Relaxed structures from a DFT study of S on Zn's site at the Zn core of the 30° Shockley partial in ZnS (F-43m)

They can include metastable forms and reference structures, such as a clean host or a free molecule. Learned potentials proposed many of the starting structures, and made any amorphous part.

The defect in the dipole's cell (S289Zn287), relaxed in r2SCAN:
576
Lattice="20.4859 -18.6917 0.9476 19.2474 18.6917 -1.1336 0 0 15.2456" pbc="T T T"
Zn 12.672 9.671 -0.459
Zn 25.897 9.769 -0.521
S 12.699 12.025 -0.462
S 25.897 12.073 -0.484
S 21.544 5.836 -0.356
Zn 17.102 6.578 -0.358
Zn 23.716 6.647 -0.412
S 17.1 8.918 -0.395
S 23.709 8.962 -0.433
Zn 19.298 9.711 -0.388
S 19.318 12.045 -0.374
Zn 14.917 12.792 -0.39
Zn 21.52 12.85 -0.4
Zn 21.592 3.513 -0.276
S 21.559 15.178 -0.338
Zn 17.191 15.933 -0.305
S 24.007 -0.394 -0.079
Zn 19.589 0.385 -0.096
Zn 12.99 0.324 -0.021
S 22.01 -3.497 0.094
Zn 17.552 -2.735 0.093
Zn 24.196 -2.733 0.094
S 15.387 -3.529 0.17
S 28.801 -3.395 0.217
Zn 28.759 -5.793 0.304
S 13.262 -6.673 0.361
Zn 11.036 -2.737 0.393
Zn 31.117 -2.689 0.513
Zn 8.858 -5.841 0.557
S 35.458 -3.557 0.619
S 8.842 -3.547 0.641
Zn 4.522 -2.703 0.744
S 31.321 -0.422 0.68
S 4.593 -0.371 0.85
S 37.811 -0.418 0.752
Zn 35.638 0.358 0.79
Zn 2.434 0.415 0.913
Zn 9.138 0.308 0.96
S 35.752 2.696 0.979
Zn 4.839 3.523 1.092
Zn 31.542 3.493 1.11
S 9.325 2.676 1.219
S 31.39 5.79 1.195
Zn 7.123 6.601 1.253
S 11.56 5.761 1.416
Zn 26.995 6.698 1.373
S 27.006 8.993 1.375
Zn 24.813 12.873 1.433
S 29.044 2.786 1.538
Zn 11.571 3.371 1.464
S 24.832 5.869 1.497
Zn 13.764 6.54 1.497
Zn 20.422 6.611 1.55
S 13.779 8.898 1.455
S 20.411 8.939 1.517
Zn 15.984 9.678 1.508
Zn 22.602 9.745 1.478
S 16.014 12.022 1.517
S 22.612 12.066 1.498
Zn 18.222 12.816 1.536
S 16.112 2.701 1.61
S 22.708 2.724 1.645
Zn 18.29 3.484 1.638
Zn 24.847 3.563 1.595
S 18.237 5.819 1.555
S 18.272 15.153 1.596
Zn 20.484 15.963 1.577
S 20.705 -0.406 1.825
S 27.107 -0.204 1.843
Zn 16.305 0.368 1.82
Zn 22.852 0.405 1.803
S 14.163 -0.42 1.888
S 23.089 -15.939 2.023
S 18.681 -3.518 2.006
S 25.378 -3.423 2.041
Zn 20.858 -2.737 1.986
Zn 18.71 -15.18 2.056
S 18.764 -12.847 2.127
S 25.376 -12.82 2.117
Zn 20.972 -12.051 2.1
S 20.992 -9.711 2.12
Zn 23.199 -8.931 2.126
S 16.548 -6.639 2.149
S 23.2 -6.579 2.091
Zn 18.734 -5.847 2.09
Zn 25.403 -5.816 2.127
Zn 27.617 -2.844 2.093
Zn 14.257 -2.736 2.071
S 28.933 0.767 2.126
Zn 14.375 -12.093 2.215
S 27.624 -9.724 2.193
Zn 16.568 -8.962 2.167
S 29.856 -6.6 2.227
S 14.372 -9.779 2.252
Zn 29.841 -8.975 2.281
Zn 12.159 -5.878 2.272
S 12.125 -3.593 2.262
Zn 9.969 -8.942 2.397
S 9.955 -6.643 2.445
Zn 32.089 -5.886 2.386
S 32.139 -3.539 2.447
Zn 34.373 -2.778 2.529
S 5.585 -3.504 2.636
Zn 7.8 -2.694 2.567
Zn 32.353 0.301 2.612
S 7.84 -0.388 2.748
S 34.537 -0.439 2.689
Zn 38.897 0.391 2.671
S 1.335 -0.39 2.812
Zn 5.713 0.411 2.76
Zn 34.678 3.485 2.893
S 32.469 2.655 3.011
S 5.933 2.752 2.998
Zn 8.203 3.441 3.109
Zn 30.346 6.665 3.123
S 8.22 5.814 3.166
S 28.111 5.992 3.29
Zn 10.447 6.547 3.304
S 10.456 8.921 3.253
Zn 25.899 9.771 3.296
S 25.898 12.077 3.328
S 12.761 2.664 3.413
S 14.908 5.798 3.415
Zn 23.717 6.652 3.411
S 17.102 8.917 3.416
S 23.71 8.966 3.38
Zn 12.672 9.672 3.353
Zn 19.3 9.71 3.424
S 12.701 12.027 3.35
S 19.32 12.043 3.437
Zn 14.918 12.794 3.422
Zn 21.522 12.849 3.412
S 25.931 2.784 3.53
Zn 14.947 3.449 3.494
Zn 28.013 3.748 3.471
S 21.545 5.836 3.46
Zn 17.104 6.577 3.454
S 21.561 15.177 3.473
Zn 17.191 15.934 3.508
S 19.426 2.711 3.559
Zn 21.59 3.512 3.55
S 10.934 -0.546 3.7
S 17.434 -0.408 3.741
Zn 19.591 0.384 3.724
S 23.909 -0.408 3.755
Zn 12.991 0.325 3.791
Zn 25.98 0.484 3.835
Zn 22.002 -15.164 3.932
S 21.998 -3.507 3.903
Zn 17.553 -2.734 3.905
Zn 24.183 -2.738 3.945
S 19.787 -15.964 3.955
S 22.064 -12.824 4.002
Zn 17.669 -12.069 4.037
Zn 24.282 -12.049 4.021
S 24.306 -9.698 4.035
Zn 19.875 -8.95 4.025
S 19.859 -6.617 3.997
S 26.532 -6.572 4.043
Zn 22.053 -5.845 3.992
S 15.387 -3.527 3.98
S 28.774 -3.426 4.039
S 15.463 -12.879 4.106
S 17.676 -9.74 4.066
Zn 26.522 -8.942 4.088
Zn 15.438 -5.842 4.057
Zn 28.752 -5.827 4.12
Zn 13.288 -8.967 4.166
S 13.265 -6.666 4.169
Zn 11.037 -2.736 4.204
S 11.08 -9.727 4.286
Zn 31.038 -2.751 4.337
Zn 8.859 -5.839 4.368
S 35.459 -3.554 4.437
S 8.843 -3.545 4.452
Zn 4.524 -2.703 4.556
S 31.218 -0.399 4.595
S 37.793 -0.416 4.568
Zn 35.621 0.369 4.606
S 4.594 -0.371 4.661
Zn 2.435 0.414 4.724
Zn 29.213 0.669 4.714
Zn 9.14 0.308 4.771
S 35.748 2.702 4.789
Zn 4.839 3.522 4.903
Zn 31.467 3.586 4.919
S 9.325 2.677 5.029
S 31.448 5.882 5.001
Zn 7.123 6.599 5.063
S 29.252 2.888 5.207
S 11.56 5.761 5.227
Zn 26.998 6.725 5.227
S 27.006 9.016 5.202
Zn 24.816 12.873 5.247
Zn 11.571 3.372 5.275
S 24.833 5.886 5.323
Zn 13.764 6.54 5.308
S 13.78 8.898 5.265
S 20.413 8.94 5.329
Zn 15.986 9.678 5.318
Zn 22.604 9.746 5.293
S 16.017 12.022 5.328
S 22.615 12.067 5.311
Zn 18.224 12.816 5.346
S 16.112 2.702 5.422
Zn 24.832 3.58 5.433
S 18.238 5.819 5.367
Zn 20.423 6.612 5.365
S 18.276 15.153 5.406
Zn 20.487 15.964 5.387
S 22.7 2.726 5.475
Zn 18.29 3.485 5.454
S 27.34 -0.343 5.575
Zn 16.306 0.369 5.634
S 14.164 -0.418 5.701
S 20.694 -0.405 5.656
Zn 22.838 0.405 5.667
S 23.09 -15.939 5.833
S 18.682 -3.513 5.818
Zn 20.861 -2.735 5.801
Zn 18.708 -15.178 5.864
S 18.76 -12.846 5.935
S 25.376 -12.821 5.927
Zn 20.969 -12.053 5.91
S 20.987 -9.715 5.93
Zn 23.193 -8.941 5.938
S 23.189 -6.594 5.902
Zn 18.741 -5.84 5.902
Zn 25.394 -5.835 5.942
S 25.361 -3.475 5.85
Zn 14.259 -2.735 5.883
Zn 27.563 -2.709 5.885
Zn 14.412 -12.052 6.024
S 27.623 -9.726 6.002
Zn 16.584 -8.945 5.978
S 16.555 -6.626 5.96
S 29.856 -6.605 6.041
S 14.392 -9.744 6.062
Zn 29.841 -8.981 6.093
Zn 12.162 -5.874 6.083
S 12.126 -3.589 6.073
Zn 9.974 -8.935 6.209
Zn 32.087 -5.885 6.194
S 9.957 -6.636 6.256
S 32.126 -3.526 6.253
Zn 34.367 -2.774 6.339
S 5.587 -3.504 6.448
Zn 7.802 -2.693 6.379
S 34.492 -0.427 6.498
Zn 32.348 0.415 6.512
Zn 38.895 0.393 6.477
S 1.333 -0.389 6.621
S 7.842 -0.387 6.559
Zn 5.715 0.412 6.57
Zn 34.699 3.513 6.704
S 32.486 2.727 6.81
S 5.934 2.752 6.809
Zn 8.204 3.44 6.92
Zn 30.348 6.671 6.922
S 8.22 5.814 6.977
Zn 28.121 3.631 7.126
S 28.138 5.922 7.09
Zn 10.447 6.546 7.115
S 10.456 8.921 7.065
Zn 25.898 9.779 7.123
S 25.899 12.082 7.146
S 12.76 2.665 7.224
S 14.907 5.798 7.225
Zn 23.716 6.657 7.233
S 17.103 8.917 7.227
S 23.709 8.971 7.199
Zn 12.671 9.673 7.162
Zn 19.3 9.711 7.235
S 12.7 12.031 7.157
S 19.322 12.044 7.247
Zn 14.918 12.794 7.23
Zn 21.524 12.85 7.223
S 25.999 2.756 7.3
Zn 14.945 3.45 7.306
S 21.543 5.842 7.277
Zn 17.102 6.578 7.265
S 21.564 15.177 7.283
Zn 17.193 15.935 7.315
S 19.424 2.715 7.377
Zn 21.587 3.518 7.373
S 10.934 -0.545 7.513
S 24.031 -0.391 7.544
Zn 19.587 0.388 7.55
Zn 26.17 0.446 7.481
S 17.432 -0.406 7.559
Zn 12.991 0.326 7.602
Zn 22.003 -15.164 7.742
S 22.009 -3.497 7.715
Zn 17.555 -2.732 7.717
Zn 24.199 -2.732 7.739
S 19.786 -15.962 7.763
S 22.063 -12.824 7.812
Zn 24.281 -12.052 7.832
S 24.305 -9.703 7.846
Zn 19.883 -8.942 7.838
S 19.865 -6.609 7.81
Zn 22.059 -5.837 7.802
S 15.389 -3.523 7.793
S 28.753 -3.429 7.825
S 15.481 -12.857 7.919
Zn 17.683 -12.056 7.851
S 17.684 -9.729 7.879
Zn 26.522 -8.949 7.9
S 26.529 -6.585 7.855
Zn 15.44 -5.838 7.869
Zn 28.742 -5.818 7.925
Zn 13.289 -8.961 7.977
S 13.266 -6.66 7.981
Zn 11.038 -2.735 8.017
S 11.08 -9.72 8.1
Zn 31.003 -2.774 8.15
Zn 8.861 -5.838 8.181
S 35.457 -3.551 8.24
S 8.844 -3.544 8.264
Zn 4.527 -2.704 8.367
S 31.199 -0.404 8.415
S 37.788 -0.414 8.371
Zn 35.618 0.376 8.405
S 4.598 -0.372 8.47
Zn 2.441 0.416 8.53
Zn 9.139 0.308 8.584
S 35.755 2.707 8.598
Zn 4.841 3.522 8.714
Zn 31.478 3.591 8.733
S 9.324 2.677 8.842
S 31.448 5.887 8.811
Zn 29.272 0.614 8.915
Zn 7.124 6.597 8.875
S 29.263 2.86 9.007
S 11.558 5.761 9.039
Zn 27.022 6.684 9.011
S 27.014 8.986 9.01
Zn 11.57 3.372 9.087
S 24.85 5.862 9.123
Zn 13.763 6.54 9.119
S 13.779 8.897 9.074
S 20.41 8.944 9.143
Zn 15.985 9.677 9.127
Zn 22.601 9.751 9.107
S 16.017 12.021 9.134
S 22.613 12.071 9.125
Zn 24.816 12.874 9.064
S 16.108 2.703 9.235
Zn 24.882 3.548 9.201
S 18.234 5.823 9.18
Zn 20.419 6.616 9.177
Zn 18.224 12.815 9.155
S 18.279 15.152 9.211
Zn 20.489 15.964 9.196
S 22.732 2.723 9.273
Zn 18.284 3.489 9.265
S 27.327 -0.385 9.417
Zn 16.303 0.371 9.448
Zn 22.898 0.399 9.437
S 14.162 -0.417 9.514
S 20.735 -0.397 9.456
S 23.092 -15.938 9.643
S 18.69 -3.507 9.629
Zn 20.869 -2.729 9.61
Zn 18.715 -15.174 9.675
S 18.766 -12.842 9.749
S 25.376 -12.822 9.739
Zn 20.974 -12.052 9.723
S 20.989 -9.714 9.743
Zn 23.195 -8.941 9.749
S 23.189 -6.595 9.714
Zn 18.745 -5.835 9.713
S 25.363 -3.483 9.659
Zn 27.577 -2.752 9.704
Zn 14.259 -2.734 9.695
Zn 14.413 -12.046 9.834
S 27.624 -9.729 9.815
Zn 16.587 -8.94 9.789
S 16.558 -6.621 9.772
S 29.853 -6.604 9.848
Zn 25.394 -5.84 9.751
S 14.393 -9.739 9.874
Zn 29.84 -8.978 9.904
Zn 12.161 -5.874 9.895
S 12.126 -3.59 9.886
Zn 9.973 -8.938 10.022
Zn 32.085 -5.89 10.005
S 9.957 -6.639 10.07
S 32.125 -3.53 10.054
Zn 34.368 -2.778 10.147
Zn 7.801 -2.694 10.192
S 5.586 -3.503 10.263
S 34.506 -0.429 10.3
Zn 32.372 0.416 10.338
Zn 38.911 0.396 10.272
S 1.343 -0.39 10.425
S 7.84 -0.388 10.371
Zn 5.714 0.412 10.383
Zn 34.706 3.518 10.513
S 32.492 2.727 10.623
S 5.933 2.752 10.622
Zn 8.203 3.441 10.733
Zn 30.353 6.668 10.732
S 8.219 5.814 10.79
Zn 28.134 3.615 10.927
S 28.147 5.905 10.904
Zn 10.445 6.547 10.928
S 10.454 8.922 10.878
Zn 25.906 9.759 10.927
S 12.758 2.664 11.036
S 14.905 5.799 11.038
Zn 23.723 6.651 11.022
S 17.099 8.92 11.039
S 23.712 8.965 11.004
Zn 12.671 9.668 10.972
Zn 19.296 9.714 11.047
S 12.702 12.023 10.963
S 25.901 12.067 10.957
Zn 14.92 12.789 11.038
Zn 21.519 12.852 11.036
S 26.01 2.745 11.107
Zn 14.943 3.451 11.118
S 21.548 5.838 11.081
Zn 17.099 6.58 11.077
S 19.318 12.046 11.06
S 21.56 15.179 11.096
Zn 17.198 15.933 11.122
S 19.429 2.714 11.18
Zn 21.594 3.513 11.159
S 10.932 -0.548 11.327
Zn 19.6 0.387 11.342
Zn 26.17 0.436 11.298
S 17.442 -0.404 11.364
S 24.033 -0.397 11.358
Zn 12.988 0.325 11.415
S 22.011 -3.498 11.527
Zn 17.557 -2.73 11.528
Zn 24.203 -2.737 11.544
S 19.792 -15.96 11.572
Zn 22.008 -15.163 11.553
S 22.066 -12.823 11.625
Zn 24.283 -12.052 11.645
Zn 19.884 -8.942 11.65
S 19.865 -6.609 11.621
Zn 22.06 -5.837 11.612
S 15.391 -3.522 11.604
S 15.481 -12.854 11.729
Zn 17.685 -12.055 11.662
S 17.685 -9.728 11.69
S 24.306 -9.702 11.659
Zn 26.523 -8.949 11.712
S 26.531 -6.586 11.668
Zn 15.441 -5.838 11.681
Zn 28.746 -5.823 11.739
S 28.76 -3.437 11.652
Zn 13.29 -8.962 11.789
S 13.267 -6.661 11.794
Zn 11.037 -2.738 11.829
S 11.081 -9.724 11.913
Zn 8.86 -5.843 11.994
S 35.466 -3.559 12.04
Zn 31.018 -2.785 11.964
S 8.842 -3.548 12.077
Zn 4.523 -2.701 12.18
S 31.226 -0.422 12.217
S 37.826 -0.418 12.167
Zn 35.669 0.381 12.188
S 4.594 -0.37 12.283
Zn 2.436 0.416 12.345
Zn 9.137 0.308 12.395
S 35.763 2.71 12.404
Zn 4.839 3.522 12.527
Zn 31.49 3.585 12.553
S 31.447 5.878 12.624
S 9.324 2.677 12.654
Zn 7.123 6.6 12.689
S 29.273 2.833 12.83
Zn 27.028 6.667 12.822
S 27.017 8.969 12.823
Zn 29.331 0.577 12.857
Zn 11.569 3.372 12.899
S 11.558 5.761 12.851
S 24.845 5.871 12.926
Zn 13.762 6.541 12.932
S 13.777 8.898 12.888
Zn 15.983 9.679 12.941
Zn 22.601 9.746 12.913
S 16.013 12.023 12.949
S 22.611 12.067 12.934
Zn 24.813 12.873 12.868
S 16.111 2.702 13.044
Zn 24.851 3.566 12.97
S 18.235 5.821 12.989
Zn 20.42 6.613 12.981
S 20.41 8.941 12.951
Zn 18.22 12.817 12.969
S 18.272 15.154 13.027
Zn 20.484 15.965 13.011
S 22.716 2.721 13.073
Zn 18.288 3.486 13.071
S 27.337 -0.386 13.237
Zn 22.878 0.397 13.231
S 14.163 -0.419 13.323
S 20.724 -0.402 13.263
Zn 16.305 0.369 13.253
S 18.688 -3.51 13.441
Zn 20.867 -2.733 13.418
S 23.09 -15.938 13.457
Zn 18.721 -15.173 13.486
Zn 20.974 -12.051 13.535
S 23.19 -6.594 13.526
Zn 18.743 -5.838 13.525
S 25.366 -3.482 13.47
Zn 27.581 -2.756 13.532
Zn 14.258 -2.736 13.506
S 18.765 -12.841 13.563
S 25.376 -12.82 13.552
Zn 14.414 -12.052 13.647
S 20.989 -9.713 13.555
S 27.623 -9.725 13.63
Zn 16.584 -8.943 13.601
Zn 23.195 -8.94 13.56
S 16.557 -6.624 13.584
Zn 25.396 -5.84 13.561
S 14.391 -9.745 13.686
Zn 29.84 -8.976 13.719
S 29.855 -6.601 13.665
Zn 12.16 -5.879 13.708
S 12.125 -3.594 13.698
Zn 9.973 -8.947 13.836
Zn 32.092 -5.899 13.814
S 9.956 -6.648 13.883
S 32.148 -3.554 13.852
Zn 34.382 -2.786 13.95
Zn 7.799 -2.694 14.002
S 5.584 -3.505 14.071
S 34.614 -0.449 14.075
Zn 38.901 0.392 14.097
S 1.338 -0.389 14.243
S 7.839 -0.388 14.183
Zn 32.476 0.334 14.153
Zn 5.712 0.412 14.195
Zn 34.71 3.505 14.326
S 32.506 2.686 14.416
S 5.933 2.752 14.434
Zn 8.203 3.441 14.545
Zn 30.347 6.645 14.543
S 8.22 5.814 14.602
Zn 28.073 3.583 14.669
S 28.142 5.868 14.735
Zn 10.446 6.546 14.739
S 10.456 8.921 14.689
S 12.76 2.664 14.847
S 14.907 5.798 14.849
S 25.949 2.786 14.904
Zn 14.946 3.449 14.928
Zn 26.099 0.501 14.986
S 19.428 2.712 14.99
S 10.933 -0.548 15.136
S 17.434 -0.409 15.173
S 19.788 -15.962 15.388
Zn 22.004 -15.163 15.367
S 22.066 -12.822 15.437
S 19.864 -6.611 15.434
Zn 22.059 -5.838 15.423
S 15.472 -12.865 15.545
Zn 17.678 -12.06 15.477
Zn 24.284 -12.047 15.457
S 17.68 -9.734 15.503
S 24.309 -9.695 15.471
Zn 19.88 -8.945 15.462
Zn 26.526 -8.936 15.526
S 26.54 -6.565 15.482
Zn 15.436 -5.845 15.492
Zn 13.283 -8.975 15.602
S 11.075 -9.747 15.729
